Simulation summary

aqueous half-reaction [VOF(OH)2] + 2 H2O + H⁺ + e⁻ ⇌ [VOF(OH)(H2O)3] | PBE0-D3(BJ)/SMD//B3LYP-D4 with 12 explicit outer waters (remark: the method's mean absolute error on like measurements is 0.19 V; a species often fell apart among outer waters; a structure keeps a stray imaginary mode) | standard half-cell reduction potential versus SHE: 0.69 V
atomic I adsorbed on Ni/Si-terminated NiSi(111) precovered with 6.0 I per nm², 1.16 nm² cell | r²SCAN+rVV10//rev-vdW-DF2 (remark: the same calculation in rev-vdW-DF2 missed its lab check on clean surfaces; the surface itself rearranges; the layer rearranges into a higher form than its reference, and a lower one may exist) | adsorbate binding energy (negative = attractive): -1.59 eV | coverage-induced change in adsorption energy from the clean surface (positive if weaker): 1.33 eV
NbAl3 [I4/mmm], D022 structure, in shear on (010) along [100], other stresses relaxed | r2SCAN | small-strain shear modulus: 149 GPa
amorphous In-Ga-Zn-O (In:Ga:Zn = 1:1:2), O atom (bonded to 2 Ga and 2 Zn; to 1 Ga and 2 Zn without the defect; 3.82 Å from the defect) at an O vacancy (charge +2; the missing O was bonded to 1 Ga and 2 Zn; nearest metals Zn at 2.4 Å, Zn at 2.5 Å, Ga at 3.0 Å, Zn at 3.1 Å and Ga at 3.3 Å) | HSE06 on r²SCAN geometries (remark: such values missed their lab check; a learned potential made the glass) | oxygen-17 quadrupolar coupling C_Q: 2.21 MHz
diamond cubic Si [Fd-3m], Bi on Si's site next to interstitial Si, net spin 0 μB at charge +1 and 1 μB at charge 0, in a metastable form at charge 0 | HSE06 (remark: such barriers missed their lab check, and real ones can be far lower) | Marcus barrier for conduction-band electron capture by the +1 charge state: 0.05 eV
amorphous In-Ga-Zn oxide (In:Ga:Zn = 3:2:1), O atom (neighbours Ga at 1.83 Å (which has 4 O), In at 2.06 Å (5 O), In at 2.25 Å (6 O); H at 2.07 Å; 2.07 Å from the defect) at an O vacancy holding one H (charge -1; as H on metal; the missing O was bonded to 2 In and 2 Ga; nearest metals Ga at 1.6 Å, Ga at 1.7 Å, In at 2.5 Å, In at 2.9 Å and In at 3.5 Å) | LAK on r²SCAN geometries (remark: such values missed their lab check; a learned potential made the glass; metals trap two of the electrons, and in HSE06 such forms are almost never as stable as charge +1; includes a lasting rearrangement of the glass) | oxygen-17 quadrupolar coupling C_Q: 6.58 MHz | asymmetry parameter of the nuclear quadrupole interaction: 0.23
glassy Zn2SiO4, reaction Zn-O + H2 → Zn-H + H-O of one molecule with one Zn-O bond, lowest identified by screening such bonds | r²SCAN on r²SCAN+rVV10 geometries (remark: the same calculation in r2SCAN+rVV10 missed its lab check on reaction energies; a learned potential made the glass; the search is unsure in glasses with a metal; reducing the cations instead may be far more favourable) | energy of the product minus that of the free molecule plus the empty glass: -0.53 eV
amorphous In-Ga oxide (In:Ga = 1:5), O atom (bonded to 2 In and 1 Ga at 1.88 to 2.09 Å), defect-free, quenched sample 7 | HSE06 on r²SCAN geometries (remark: such values missed their lab check; a learned potential made the glass) | oxygen-17 quadrupolar coupling C_Q: 6.17 MHz
O vacancy near the amorphous La2O3/amorphous HfO2 interface, 0.5 Å into the amorphous La2O3 from interface 1, total charge 0, reaction: the O vacancy + H2 → 2 H on its cations | RPBE (remark: one path at one site in one model; the start was held apart, and is no minimum; the H2 is bound to the site; not checked against measurements) | IS energy referenced to the separated reactants, neutral site and gas-phase H2: 0.71 eV
Langmuir–Hinshelwood step Al(CH3CH(CH2)CH3)* + H* -> Al* + CH3CH(CH3)CH3* over Al-terminated Ni2Al3(10-11) | RPBE//rev-vdW-DF2 | activation energy relative to the separately adsorbed reactants: 1.86 eV
hydroxylated α-cristobalite SiO2(101) (single silanols, 4.9 OH/nm²), band of the torsion of OH bonded to Si (mixed with the Si-O stretch of OH bonded to Hf and Si; one mode per cell) at the reacting site after the step O-Hf(OMe)3* → O-HfH(OMe)2* + H2C=O (earlier: Hf(OMe)4 monomer binds at O-H and loses OMe as MeOH), supercell cross-section 1.6 nm² | r²SCAN+rVV10 (remark: the product may have lower forms) | assigned motion's contribution to the vibrational band: 65 %
non-crystalline InGaZnO4 bearing 6.9 surface OH groups per nm², reaction O-SnCl3* + H2O → O-SnCl2(OH)* + HCl (co-reactant's ligand exchange; following O-H* + SnCl4 → O-SnCl3* + HCl; the grafted Sn is bonded to one O and one OH of the surface), slab area 1.16 nm² per cell | rev-vdW-DF2//r²SCAN+rVV10 (remark: not checked against measurements; one patch of a glass that a learned potential made) | E(separated products) − E(separated reactants): 0.35 eV
O vacancy–H complex in the interface region of Al2O3 on the As-terminated (001) surface of In0.5Ga0.5As, 1.8 Å into the amorphous Al2O3 from interface 1, the upper (001) face of In0.5Ga0.5As terminated in arsenic, against Al2O3 | HSE06 (remark: one site in one model; not checked against measurements) | Eb(H) at constant q = 0 (vs. free H atom, Eb > 0 means bound): 2.36 eV | Eb(H) at constant q = -1 (vs. free H atom, Eb > 0 means bound): 3.20 eV | binding energy with respect to free atomic hydrogen (positive if favorable) for a Fermi level at the In0.5Ga0.5As valence band edge: 3.02 eV | H removal energy referenced to the free atom at EF = (Ec + Ev)/2 of In0.5Ga0.5As (positive if bound): 2.76 eV | binding energy with respect to free atomic hydrogen for a Fermi level at the In0.5Ga0.5As conduction-band edge (positive means favourable): 2.50 eV
CoAl [Pm-3m], randomly placed Al vacancies, 2.8 per 100 lattice sites, or 6% of the Al sites, begun with parallel moments | PBEsol | atomic RMSD from ideal lattice sites: 0.03 Å | maximum principal strain relative to the perfect crystal at equal volume, in any cell, ±2 percentage points: 0.1 %
gaseous AuF2, name: gold difluoride | G0W0@ωB97X-D3(BJ)//ωB97X-D3(BJ) (remark: not checked against measurements) | EB of occupied level 13 (numbered from the HOMO, degenerate levels grouped): 16.8 eV | EB of occupied level 14 (numbered from the HOMO, degenerate levels grouped): 17.8 eV | EB of occupied level 15 (numbered from the HOMO, degenerate levels grouped): 35.5 eV | EB of occupied level 16 (numbered from the HOMO, degenerate levels grouped): 36.1 eV
layered hexagonal (held flat) GaN with Be on 4.17% of the cation sites and Si on 4.17% of the cation sites, stress-free, one quasi-random Ga44Be2Si2N48 cell | r2SCAN (remark: not checked against measurements) | unit-cell edge length a: 3.268 Å | unit-cell parameter c: 4.762 Å
reaction Rh(CH2CHCH2)(CO)2* → Rh(CH2CHCH2)(CO)* + CO* on Si-terminated MnP-type RhSi(011) (b < a < c) with 12.6 Si per nm² preadsorbed, cell cross-section 1.58 nm^2 | harmonic transition-state theory on r²SCAN+rVV10//rev-vdW-DF2 (remark: the same calculation in rev-vdW-DF2 missed its lab check on clean surfaces' barriers; the barrier may be too high, as the path starts above the reactants' lowest state; the search may have missed a lower arrangement of the layer; may be too fast, as any rise to the separated fragments isn't counted) | base-10 logarithm of the reactive sticking coefficient at 300 °C: 0.0
reactant adduct in the vapor-phase ligand-exchange step GeH(CH3)3 + Al(CH3)3 → Ge(CH3)4 + AlH(CH3)2, singlet spin state | PBE0-D3(BJ)//ωB97X-D3(BJ) (remark: not checked against measurements) | enthalpy minus the summed enthalpies of the isolated reactants, all at 298 K: -32.1 kJ/mol
amorphous In-Ga-Zn-O (In:Ga:Zn = 3:1:1), O atom (bonded to 2 In and 2 Zn; 3.18 Å from the defect) at interstitial H (charge -1; as a hydroxyl; nearest metals Zn at 2.5 Å, Ga at 2.7 Å, In at 2.7 Å, Zn at 2.7 Å and In at 2.9 Å) | LAK on r²SCAN geometries (remark: such values missed their lab check; a learned potential made the glass; it may ionize in a larger cell; metals trap two of the electrons, and in HSE06 such forms are almost never as stable as charge +1; the sign means little, as η is near 1) | oxygen-17 quadrupolar coupling C_Q: -1.37 MHz
amorphous Ga2O3, O atom (bonded to 3 Ga; 2.90 Å from the defect) at an O vacancy holding one H (charge -1; as H on metal; the missing O was bonded to 3 Ga; nearest metals Ga at 1.7 Å, Ga at 1.9 Å, Ga at 2.1 Å, Ga at 3.1 Å and Ga at 3.3 Å) | HSE06 on r²SCAN geometries (remark: such values missed their lab check; a learned potential made the glass; metals trap two of the electrons; includes a lasting rearrangement of the glass) | oxygen-17 quadrupolar coupling C_Q: 5.11 MHz
combined attack of HF and H3O⁺ on a Sc(OH)F(H2O)-NHSc(OH)2(H2O) cluster representing ScN with Sc–N bond rupture in aqueous medium, with 3 extra waters treated explicitly, 1 mol L⁻¹ preassembled etchant, metal first coordinates the incoming group | ωB97M-V/SMD//B3LYP-D4 (remark: this method missed its lab check; the metal has fewer neighbors than in many solids, so may react far more easily than its film; the metal may hold too few waters; ωB97M-V's barriers on metals are below measured ones; forms with a further bridge, which can be much lower, were left out) | gas-phase electronic contribution to the activation free energy at 25 °C: 98.4 kJ/mol | implicit solvation contribution to the free energy barrier at 25 °C: -35.4 kJ/mol | ΔZPVE term in ΔG‡ (25 °C): -9.0 kJ/mol | thermal enthalpy contribution to ΔG‡ at 25 °C: -3.9 kJ/mol | entropic contribution (−TΔS‡) to the Gibbs free energy of activation at 25 °C: 8.5 kJ/mol
initially clean Mo(110) surface with N at a coverage of 14.3 × 10¹⁴ cm⁻², recoil ejection of N from the surface, single trajectory, topmost N bonded to 2 Mo atoms of the slab and given 8.372 eV of kinetic energy along the outward normal, 0.84 nm² supercell, T = 0 K | r²SCAN molecular dynamics | peak restoring force on N: 6.03 eV/Å | vertical distance risen by N at the point of strongest force: 0.71 Å | polar angle of the outgoing velocity as the N comes free: 40 deg | tangential kinetic energy of the nitrogen atom as it breaks free of the surface: 0.50 eV | kinetic energy of the substrate when N clears the surface: 0.27 eV | greatest atomic displacement in the substrate at the instant the recoiling N escapes: 0.27 Å
zinc-blende GaP [F-43m], Si on Ga's site next to a vacancy of P, charge 0, atom: Si with 3 P at 2.32 to 2.35 Å, part of the defect | HSE06 ΔSCF on r²SCAN geometries (remark: such values missed their lab check; one k-point can split like atoms by about 0.3 eV; the frozen core may make Si's shifts 10 to 20% too large) | Si 2p BE shift referenced to the silicon-on-gallium defect with charge +1: -1.76 eV
4H-carborundum, nearest-neighbor Mg_Si–Al_Si pair, 4H polytype, charge -1, spin 1, on the hexagonal site of Si and the quasi-cubic site of Si, about Cs symmetry, nucleus: C with 2 Si at 1.82 to 1.83 Å, 1 Al at 1.96 Å and 1 Mg at 2.13 Å, with the most spin | r²SCAN on HSE06 geometries (remark: in a test radical the isotropic part was over 25% off the all-electron value) | ¹³C isotropic hyperfine parameter a_iso: 41.0 MHz | b(¹³C) (where A∥ = a + 2b): 25.9 MHz